DFT results

TbPtC₂ (terbium platinum carbide) in Amm2, orthorhombic was studied in SevenNet-0 (machine-learned potential), where its energy of formation equals -0.35 eV per atom.
Within r2SCAN, PtCu5Al in R3m is found to have an energy of formation of -0.07 eV per atom.
Within HSE06, NbAu₃ intermetallic in Pmmn, orthorhombic is found to have an energy of formation of -0.05 eV per atom.
Within mBEEF, AcCuTeO₆ in P312, trigonal is found to have an energy of formation of -1.92 eV per atom.
Within PBEsol, NiFe intermetallic in P4₂/mmc, tetragonal (input space group Pmmm, No. 47) is found to have an energy of formation of -0.04 eV per atom.
Pd₄In₃ intermetallic in R3̄, rhombohedral was studied in BEEF-vdW, where its energy of formation equals -0.49 eV per atom.
Within PBEsol, AuMnZrS₄ (gold manganese zirconium sulfide) in Imma, orthorhombic is found to have an energy of formation of -0.85 eV per atom.
PdCuSbSeS in Cmc21 was studied in r2SCAN, where its energy of formation equals -0.38 eV per atom.